crystal & symmetry & system & theory & remark & result \\
\hline
gas-phase fragmentation of the B(PH₃)⁻ anion to B⁻ + PH₃ & - & - & ωB97M-V//ωB97X-D3(BJ) & not checked against measurements & dissociation energy at 0 K 0.77 eV \\
amorphous In-Ga-Zn oxide (In:Ga:Zn = 1:2:1) & - & O atom (bonded to 2 In, 1 Ga and 1 Zn; 3.42 Å from the defect) at an O vacancy holding one H (charge +1; as H on metal; the missing O was bonded to 2 In and 1 Ga; nearest metals In at 2.0 Å, In at 2.1 Å, Ga at 3.0 Å, In at 3.3 Å and Zn at 3.3 Å) & HSE06 on r2SCAN geometries & such values missed their lab check; a learned potential made the glass & quadrupole coupling C_Q of ¹⁷O 2.71 MHz \\
a free-standing (11-20) film of 4 cation layers cut from α (corundum, R-3c) Ga2O3 & - & indexed on a 5.0 × 5.0 × 13.4 Å cell, bare & LDA on r2SCAN+rVV10 geometries & not checked against measurements & energy of the crystal that it was cut from relative to the bulk β (C2/m) phase -6.1 meV per cation \\
the first intermediate in the aqueous cleavage of the Si-C bond of SiF3-CH3 (a cluster model of a low-k organosilicate) by F⁻ & - & 1 further explicit water, etchant at 1 mol/L, associative path; at this point: adduct & ωB97M-V/SMD//B3LYP-D4 & - & Si-C Wiberg bond order (bond to the leaving group) 0.78; intrinsic atomic orbital charge on the central Si 1.96 e; intrinsic atomic orbital charge on the leaving C -0.95 e \\
reaction Mo((CH3)3CN)* → Mo(CH3C(CH2)(CH3)N)* + H* on Mo(110) & - & - & RPBE//rev-vdW-DF2 & this method puts whole depositions too far uphill; a bond is so stretched that an adsorbate may be little more than its pieces; a ligand is bound by another atom than usual & reaction energy (each species adsorbed separately) 0.05 eV \\
vacancy-compensated Zn-doped wurtzite Al₀.₇₅Sc₀.₂₅N (Zn on 6.25% of cation sites, vacancies on 2.08% of N sites) & - & unstressed single-domain crystal, disorder represented by a single Al₃₃Sc₁₂Zn₃N₄₇ quasirandom cell & r2SCAN+rVV10 & not checked against measurements & elastic constant C11 304 GPa; elastic constant C12 140 GPa; elastic constant C13 121 GPa; elastic constant C33 239 GPa; elastic constant C44 92 GPa \\
substitutional F on one Si site 1.9 Å below the Si-terminated PtSi(011) surface & - & axis convention b < a < c & RPBE on rescaled rev-vdW-DF2 geometries & the same calculation in rev-vdW-DF2 missed its lab check on pure metals; metastable, as a structure with a displaced host atom lies over 1 eV lower & substitution energy (F taken from gaseous HF minus ½ H2, Si returned to solid Si) 3.16 eV; segregation energy (from the like site 5.1 Å deep, negative if this site is favored) 0.58 eV \\
α-cristobalite SiO2(101) with 2.4 OSiMe3 and 2.4 OH per nm² & - & intact adsorbed BCl3, coverage 0.61 per nm² & r2SCAN on r2SCAN+rVV10 geometries & one of several forms of this termination; at best metastable, as a reacted form is lower & shift of the vacuum level by the adsorbate (relative to the adsorbate-free surface) 0.52 eV \\
gas-phase ion-pair formation e⁻ + SnH(NMe2)2 → Sn(NMe2)2⁺ + H⁻ + e⁻ & - & - & PBE0-D3(BJ)//ωB97X-D3(BJ) & not checked against measurements & thermochemical threshold energy at 0 K 7.57 eV \\
amorphous form of In₂O₃ & - & In atom (bonded to 4 O at 2.01 to 2.06 Å), defect-free, melt-quenched sample 4 & LAK on r2SCAN geometries & such values missed their lab check, which had only other elements; a learned potential made the glass & quadrupole coupling C_Q of ¹¹⁵In 101 MHz \\
gaseous HfCl4(SMe2) & - & name: tetrachloro(dimethyl sulfide)hafnium & ωB97M-V//ωB97X-D3(BJ) & - & Hf 5d share of the extra electron's orbital in the relaxed anion 63 %; Cl 3p share of the extra electron's orbital in the relaxed anion 12 %; Hf 6s share of the extra electron's orbital in the relaxed anion 9 %; share of the extra electron's orbital in the relaxed anion that lies outside the free atoms' occupied shells 13 %; root-mean-square radius of the extra electron's orbital in the relaxed anion 1.9 Å \\
TaN (tantalum nitride) & P-6m2 & randomly distributed substitutional Cl on N sites, 5.9 defects per 100 lattice sites, i.e. 12% of the N sublattice & GGA-PBEsol & - & density of states at the Fermi level 0.27 states/(eV atom) \\
atomic F adsorbed on bare Nb(110) & - & coverage 0.81 per nm² & rev-vdW-DF2 & - & shortest bond from adsorbate F to surface Nb 2.24 Å \\
a-Al₂O₃ between two Mo(110) contacts (6.2 extra O/nm²) & - & O atom (bonded to 1 Nb at 2.04 Å and 3 Mo at 2.09 to 2.16 Å; bonded to the added Nb; 1.3 Å outside the electrode's outer plane) at Nb on Al's site (2.1 Å into the amorphous Al2O3 from the electrode's outer plane) in a stack & LAK ΔSCF on r2SCAN geometries & atoms' shifts narrowly missed their lab check; one small model of the interface; the stack has a lower, rebuilt form; the oxide's binding energies are probably too high & core-level O 1s binding energy (from the Fermi level, calibrated to one measured line) 530.83 eV \\
gas-phase dissociative ionization e⁻ + Pd(allyl)(OH) → Pd(OH)⁺ + allyl + 2 e⁻ & - & - & ωB97M-V//ωB97X-D3(BJ) & not checked against measurements; unsure, as CCSD(T) disagrees & thermochemical threshold energy at 0 K 11.46 eV \\
two-atom system of uncharged Fe and Rh in free space & - & unrestricted formalism, lowest electronic state obtained & scalar-relativistic r2SCAN & - & expectation value of S² (1.2 Å apart) 0.76; expectation value of S² (1.3 Å apart) 0.76; expectation value of S² (1.4 Å apart) 3.89; expectation value of S² (1.5 Å apart) 3.84; expectation value of S² (1.6 Å apart) 3.82; expectation value of S² (1.8 Å apart) 8.81 \\
gadolinium and cerium co-doped monoclinic ZrO₂ (P21/c) on 12.5% and 6.25% of cation sites respectively, with 3.12% of O sites vacant for charge compensation & - & stress-free, Zr₂₆Gd₄Ce₂O₆₂ SQS supercell, one configuration & r2SCAN+rVV10 & not checked against measurements & mean optical permittivity 4.82 \\
one Mn atom on free-standing monolayer 1H-MoSe2 with one Se vacancy in the upper face & - & - & r2SCAN+rVV10 & this method missed its lab check & binding energy (at its deepest site, against the free atom, positive if bound) 3.53 eV; energy relative to the free atom (at the transition state for passing through) -0.22 eV; energy relative to bulk Mn (at its deepest site) -0.08 eV; energy relative to bulk Mn (at the transition state for passing through) 3.23 eV; energy relative to an adatom on the pristine sheet (at its deepest site) -2.65 eV; energy relative to an adatom on the pristine sheet (at the transition state for passing through) 0.66 eV \\
electron-induced loss of a singly charged chlorine cation from gas-phase SiCl(OH)₃ leaving neutral Si(OH)₃ and 2 free electrons & - & - & ωB97M-V//ωB97X-D3(BJ) & not checked against measurements & thermochemical threshold energy at 0 K 18.14 eV \\
reaction EtCpH* → (EtCp)* + H* on Ni-terminated δ-Ni2Si(100) (axes b < a < c) & - & EtCpH: 1-ethylcyclopentadiene & RPBE//rev-vdW-DF2 & - & activation barrier from the adsorbed reactant 0.85 eV; energy of the transition state relative to the gas-phase reactant 0.10 eV \\
Al & Fm-3m & jump of one solute Sn atom into a neighboring Al vacancy, 2.83 Å jump with fractional vector 0, 0.5, 0.5 & GGA-PBEsol & not checked against measurements & energy barrier 0.32 eV \\
MgO (magnesium oxide) & - & Hᵢ defect, charge 0, spin 1/2, about Td symmetry, nucleus: Mg with 1 H at 1.87 Å and 6 O at 2.08 to 2.19 Å, 1.87 Å from the atom with the most spin, mean of 4 alike & HSE & this charge is never the stable one; the isotropic part lacks core polarization & isotropic ²⁵Mg hyperfine coupling a 1.98 MHz; axial ²⁵Mg hyperfine coupling b (A∥ = a + 2b) -0.73 MHz \\
a-InGaZnO₄ (low density, 4.75 g/cc) & - & O atom (bonded to 2 In and 1 Zn; 2.90 Å from the defect) at interstitial H (charge +1; as a hydroxyl; nearest metals In at 2.7 Å, In at 2.8 Å, Zn at 2.9 Å, In at 3.2 Å and In at 3.6 Å) & HSE06 on r2SCAN geometries & such values missed their lab check; a learned potential made the glass; includes a lasting rearrangement of the glass & quadrupole coupling C_Q of ¹⁷O 5.78 MHz \\
an isolated pair of neutral C and Zr atoms & - & lowest electronic state found, head-on collision, by centre-of-mass energy & scalar-relativistic MP2 & not checked against measurements; less sure, as one determinant describes the pair poorly & distance of closest approach (at 100 eV) 0.813 Å \\